compound & symmetry & case & theory & remark & result \\
\hline
CdMg$_3$Te$_4$ & P$\bar{4}$3m & cadmium-site carbon, ordered phase of the alloy & r2SCAN+rVV10 with HSE06 band edges & spin-orbit coupling matters here, and is left out; the host's gap may be too narrow & transition level above valence band (+2/+1) 0.43 eV; transition level below conduction band (+2/+1) 2.32 eV; transition level above valence band (+1/0) 0.92 eV; transition level below conduction band (+1/0) 1.83 eV \\
Si$_3$N$_4$ on polar-face Al$_{0.25}$Ga$_{0.75}$N & - & Al atom (bonded to 4 N at 1.80 to 2.00 Å; 1.8 Å from the defect's centre; 1.3 Å into the Al0.25Ga0.75N from the interface at the N face (000-1) of Al0.25Ga0.75N) at an N dangling bond (backed by two Al and one Ga) (charge -1; 0.9 Å into the Al0.25Ga0.75N from the interface at the N face (000-1) of Al0.25Ga0.75N) in a stack & PBEsol ΔSCF on HSE06 geometries & atoms' shifts narrowly missed their lab check; one small model of the interface; the frozen core made Al's shifts 12% off in test molecules & core-level Al 2p binding-energy shift (relative to the same atom without the defect) -0.99 eV; initial-state part of the Al 2p shift (relative to the same atom without the defect) -0.96 eV; final-state (screening) part of the Al 2p shift (relative to the same atom without the defect) -0.03 eV \\
amorphous Ga-Zn mixed oxide with a molar Ga-to-Zn ratio of 2:1 & - & O atom (bonded to 1 Ga and 2 Zn; 2.85 Å from the defect) at interstitial H (charge +1; as a hydroxyl; nearest metals Zn at 2.4 Å, Ga at 2.4 Å, Ga at 2.5 Å, Zn at 2.6 Å and Ga at 2.7 Å) & LAK on r2SCAN geometries & such values missed their lab check; a learned potential made the glass; the sign means little, as η is near 1 & quadrupole coupling C_Q of ¹⁷O 3.84 MHz \\
TiB$_2$ & P6/mmm & AlB$_2$-type, (10$\bar{1}$0)[$\bar{1}$2$\bar{1}$0] shear, other stress components relaxed & r²SCAN & not checked against measurements & engineering shear strain at the peak stress 28 % \\